Formula	Case	Theory	Remark	Result
a-In–Ga–Zn–O with cation ratio In:Ga:Zn = 2:1:2	Zn atom (bonded to 5 O; to 4 O without the defect; 2.43 Å from the defect) at interstitial H (charge -1; as a hydroxyl; nearest metals Zn at 2.4 Å, Zn at 2.4 Å, Zn at 2.6 Å, In at 2.9 Å and In at 3.0 Å)	LAK on r2SCAN geometries	such values missed their lab check; a learned potential made the glass; it may ionize in a larger cell; metals trap two of the electrons, and in HSE06 such forms are almost never as stable as charge +1; includes a lasting rearrangement of the glass; the sign means little, as η is near 1	⁶⁷Zn quadrupolar coupling constant C_Q 17.9 MHz
amorphous InGaZnO4 (cooled at 3 K/ps)	Zn atom (bonded to 4 O; 3.52 Å from the defect) at interstitial H (charge -1; as H on metal; nearest metals Ga at 1.6 Å, In at 2.1 Å, Zn at 2.6 Å, Zn at 3.2 Å and Zn at 3.3 Å)	HSE06 on r2SCAN geometries	such values missed their lab check; a learned potential made the glass; usually not the lowest form at this charge; includes a lasting rearrangement of the glass	⁶⁷Zn quadrupolar coupling constant C_Q -22.9 MHz
amorphous In-Ga-Zn oxide (In:Ga:Zn = 1:1:2)	Zn atom (bonded to 3 O; to 4 O without the defect; 3.78 Å from the defect) at interstitial H (charge -1; as a hydroxyl; nearest metals Ga at 2.3 Å, Zn at 2.4 Å, Zn at 2.5 Å, Ga at 2.6 Å and In at 2.8 Å)	LAK on r2SCAN geometries	such values missed their lab check; a learned potential made the glass; metals trap two of the electrons, and in HSE06 such forms are almost never as stable as charge +1; includes a lasting rearrangement of the glass; the sign means little, as η is near 1	⁶⁷Zn quadrupolar coupling constant C_Q 11.9 MHz
a-In–Ga–Zn–O with cation ratio In:Ga:Zn = 3:1:1	Zn atom (bonded to 4 O at 1.99 to 2.08 Å), undefected host, quenched structure no. 4	HSE06 on r2SCAN geometries	such values missed their lab check; a learned potential made the glass	⁶⁷Zn quadrupolar coupling constant C_Q 11.1 MHz
amorphous In-Zn-O with In:Zn = 1:3	Zn atom (bonded to 5 O at 2.04 to 2.17 Å), undefected host, quenched structure no. 3	r²SCAN	such values missed their lab check; a learned potential made the glass	⁶⁷Zn quadrupolar coupling constant C_Q 15.1 MHz; asymmetry parameter η of the electric field gradient tensor 0.83
a-In–Ga–Zn–O with cation ratio In:Ga:Zn = 1:1:4	Zn atom (bonded to 5 O; to 4 O without the defect; 3.84 Å from the defect) at an O vacancy (charge 0; the missing O was bonded to 1 In, 1 Ga and 1 Zn; nearest metals Ga at 1.4 Å, Zn at 1.5 Å, In at 2.8 Å, Ga at 3.3 Å and Zn at 3.5 Å)	r²SCAN	such values missed their lab check; a learned potential made the glass	⁶⁷Zn quadrupolar coupling constant C_Q 15.0 MHz; asymmetry parameter η of the electric field gradient tensor 0.61
a-In–Ga–Zn–O with cation ratio In:Ga:Zn = 3:1:2	Zn atom (bonded to 4 O at 1.93 to 2.03 Å), undefected host, quenched structure no. 2	r2SCAN with semicore states	such values missed their lab check; a learned potential made the glass	⁶⁷Zn quadrupolar coupling constant C_Q -12.7 MHz
a-In–Ga–Zn–O with cation ratio In:Ga:Zn = 2:2:1	Zn atom (bonded to 6 O; to 5 O without the defect; 3.92 Å from the defect) at interstitial H (charge +1; as a hydroxyl; nearest metals Ga at 2.2 Å, Ga at 2.5 Å, Ga at 2.7 Å, In at 2.8 Å and Ga at 3.3 Å)	LAK on r2SCAN geometries	such values missed their lab check; a learned potential made the glass	⁶⁷Zn quadrupolar coupling constant C_Q -23.9 MHz
a-In–Ga–Zn–O with cation ratio In:Ga:Zn = 1:3:2	Zn atom (bonded to 5 O; 3.43 Å from the defect) at interstitial H (charge -1; as H on metal; nearest metals Ga at 1.6 Å, Zn at 1.8 Å, Ga at 3.0 Å, Ga at 3.3 Å and Zn at 3.4 Å)	LAK on r2SCAN geometries	such values missed their lab check; a learned potential made the glass; usually not the lowest form at this charge	⁶⁷Zn quadrupolar coupling constant C_Q -13.8 MHz
amorphous Ga-Zn oxide (Ga:Zn = 2:1)	Zn atom (bonded to 4 O at 1.89 to 1.99 Å), defect-free, quenched sample 1	r2SCAN with semicore states	such values missed their lab check; a learned potential made the glass	⁶⁷Zn quadrupolar coupling constant C_Q 26.5 MHz
a-In–Ga–Zn–O with cation ratio In:Ga:Zn = 4:2:3	Zn atom (bonded to 4 O; 2.37 Å from the defect) at interstitial H (charge +1; as a hydroxyl; nearest metals Zn at 2.4 Å, In at 2.4 Å, In at 2.7 Å, In at 2.8 Å and In at 3.0 Å)	LAK on r2SCAN geometries	such values missed their lab check; a learned potential made the glass	⁶⁷Zn quadrupolar coupling constant C_Q 28.8 MHz
amorphous Ga-Zn oxide (Ga:Zn = 1:2)	Zn atom (bonded to 4 O; 2.78 Å from the defect) at an O vacancy holding one H (charge -1; as H on metal; the missing O was bonded to 2 Ga and 2 Zn; nearest metals Ga at 1.8 Å, Zn at 2.6 Å, Zn at 2.8 Å, Zn at 3.3 Å and Zn at 3.4 Å)	r²SCAN	such values missed their lab check; a learned potential made the glass; metals trap two of the electrons, and in HSE06 such forms are almost never as stable as charge +1; includes a lasting rearrangement of the glass	⁶⁷Zn quadrupolar coupling constant C_Q 29.1 MHz; asymmetry parameter η of the electric field gradient tensor 0.51
a-In–Ga–Zn–O with cation ratio In:Ga:Zn = 1:4:1	Zn atom (bonded to 4 O at 1.92 to 2.46 Å), undefected host, quenched structure no. 1	r2SCAN with semicore states	such values missed their lab check; a learned potential made the glass; the sign means little, as η is near 1	⁶⁷Zn quadrupolar coupling constant C_Q 37.3 MHz
amorphous Ga-Zn-O with Ga:Zn = 1:1	Zn atom (bonded to 4 O; 2.49 Å from the defect) at an O vacancy holding one H (charge +1; as H on metal; the missing O was bonded to 2 Ga and 1 Zn; nearest metals Zn at 1.9 Å, Ga at 2.1 Å, Ga at 2.2 Å, Ga at 3.2 Å and Zn at 3.2 Å)	HSE06 on r2SCAN geometries	such values missed their lab check; a learned potential made the glass	⁶⁷Zn quadrupolar coupling constant C_Q 22.3 MHz
amorphous Ga-Zn-O with Ga:Zn = 1:5	Zn atom (bonded to 4 O; to 5 O without the defect; 2.71 Å from the defect) at an O vacancy holding one H (charge +1; as H on metal; the missing O was bonded to 4 Zn; nearest metals Zn at 1.7 Å, Zn at 2.1 Å, Zn at 2.7 Å, Zn at 2.7 Å and Ga at 3.2 Å)	r²SCAN	such values missed their lab check; a learned potential made the glass	⁶⁷Zn quadrupolar coupling constant C_Q 20.4 MHz; asymmetry parameter η of the electric field gradient tensor 0.78
amorphous In-Zn-O with In:Zn = 1:5	Zn atom (bonded to 4 O; 3.66 Å from the defect) at interstitial H (charge -1; as a hydroxyl; nearest metals Zn at 2.3 Å, Zn at 2.4 Å, Zn at 2.4 Å, Zn at 2.5 Å and In at 2.8 Å)	LAK on r2SCAN geometries	such values missed their lab check; a learned potential made the glass; it may ionize in a larger cell; metals trap two of the electrons, and in HSE06 such forms are almost never as stable as charge +1	⁶⁷Zn quadrupolar coupling constant C_Q 28.9 MHz